RbZrS2F [P21/m]; r²SCAN+rVV10 shifted to the HSE06 gap; static refractive index n(0): 2.17; high-frequency relative permittivity: 4.71; n(589 nm): 2.33; long-wavelength Δn: 0.431; double refraction for 589 nm light: 0.620; photon energy at which the direct absorption coefficient reaches 1 μm⁻¹: 2.87 eV
Cs$_{3}$Ru$_{2}$Cl$_{9}$ [#194]; r²SCAN+rVV10 shifted to the HSE06 gap; static refractive index n(0): 2.00; high-frequency relative permittivity: 4.00; n(589 nm): 1.97; long-wavelength Δn: 0.262; double refraction for 589 nm light: 0.395; photon energy at which the direct absorption coefficient reaches 1 μm⁻¹: 1.88 eV
K2Ca2PoO6 [C2/m]; r²SCAN shifted to the HSE06 gap; static refractive index n(0): 1.79; high-frequency relative permittivity: 3.21; n(589 nm): 1.84; long-wavelength Δn: 0.084; double refraction for 589 nm light: 0.098; Abbe value: 20
NaV$_{2}$O$_{4}$ [#26]; r²SCAN+U shifted to the HSE06 gap; static refractive index n(0): 2.69; high-frequency relative permittivity: 7.22; n(589 nm): 2.50; long-wavelength Δn: 0.374; double refraction for 589 nm light: 0.657; photon energy at which the direct absorption coefficient reaches 1 μm⁻¹: 1.51 eV
CmOAt [#129]; r²SCAN+rVV10 shifted to the HSE06 gap; static refractive index n(0): 2.35; high-frequency relative permittivity: 5.52; n(589 nm): 2.46; long-wavelength Δn: 0.129; double refraction for 589 nm light: 0.155; Abbe value: 17
C$_{8}$H$_{12}$I$_{2}$N$_{4}$Se$_{2}$ [#2]; r²SCAN+rVV10 shifted to the HSE06 gap; static refractive index n(0): 2.01; high-frequency relative permittivity: 4.03; n(589 nm): 2.17; long-wavelength Δn: 0.330; double refraction for 589 nm light: 0.582; photon energy at which the direct absorption coefficient reaches 1 μm⁻¹: 3.05 eV
VO$_{2}$(IO$_{3}$) [#9]; r²SCAN+rVV10 shifted to the HSE06 gap; static refractive index n(0): 2.25; high-frequency relative permittivity: 5.06; n(589 nm): 2.36; long-wavelength Δn: 0.317; double refraction for 589 nm light: 0.375; Abbe value: 15
Cs2HgSiF6 [Fm-3m]; r²SCAN shifted to the HSE06 gap; static refractive index n(0): 1.60; high-frequency relative permittivity: 2.56; n(589 nm): 1.63; Abbe value: 34; photon energy at which the direct absorption coefficient reaches 1 μm⁻¹: 5.70 eV; computed energy difference ΔE (absorption onset minus band gap): 0.09 eV